## tetragonal silver indium selenide, (110) surface plane, film thickness 6.6 Å
PBE+D3(BJ) results
E_vac − E_CBM: 4.31 eV

## TiPdGe in P31m, neutral germanium monovacancy (next to 6 Pd and 3 Ti), 27-atom host supercell
PBE+rVV10L results
DOS near EF (about ±0.4 eV): 0.675 states/eV per atom

## IrAl3 in R-3m, (11-20) surface plane, film thickness 5.8 Å
GGA-PBEsol results
surface energy per unit area: 1.67 J m-2

## Co3Ni3Sn4Te3S in Cm
GGA-PBEsol results
mean interatomic distance between sulfur and its 3 nearest neighbouring atoms: 2.155 angstrom
mean interatomic distance between tellurium and its 3 nearest neighbouring atoms: 2.466 angstrom

## Si3GeO8 in P-4m2
GGA-PBE results
atomic volume: 18.2 Å^3/atom

## MoFeAl in I4mm, (100) surface plane, film thickness 4.2 Å
GGA-PBEsol results
remark: doubtful
⟨dNN⟩: 2.363 angstrom
extent of the slab's atomic coordinates along the surface normal: 3.395 angstrom
shortest interatomic distance d_min: 2.174 angstrom

## ZnBi in Pbca, (010) surface, 7.9 Å film
GGA-PBEsol results
calculated band gap: 0.16 eV

## monoclinic lithium sulfate
r2SCAN+rVV10 results
remark: doubtful: it includes the strain energy of another functional's geometry
enthalpy of formation: -2.14 eV atom⁻¹
measured: formation enthalpy = -1436.4 kJ/mol, or -2.1268 eV/atom (298.15 K, solution calorimetry)

## PdNiSi2 in Pmm2
r2SCAN meta-GGA results
lattice parameter a: 3.223 angstrom
length of lattice vector b: 3.259 angstrom
unit-cell parameter c: 4.887 angstrom
ρ_calc: 7.157 g cm⁻³
⟨dNN⟩: 2.354 angstrom
shortest interatomic distance d_min: 2.295 angstrom

## TiTaSi4 in Amm2, neutral interstitial hydrogen, 30-atom supercell, referenced to the pure elements
rev-vdW-DF2 results
remark: doubtful: it includes the strain energy of another functional's geometry
formation energy E_f: 1.43 eV

## β-manganese pyrovanadate in C2/m, neutral oxygen monovacancy (2-fold site), 33-atom host supercell
RPBE results
remark: not the ground state
total spin moment per cell: 32 μB
maximum spin magnetic moment on a single atom: 4.326 μB

## Mg2AgCuAs2 in P-4m2
AM05 results
DOS near EF (about ±0.4 eV): 0.094 states/eV per atom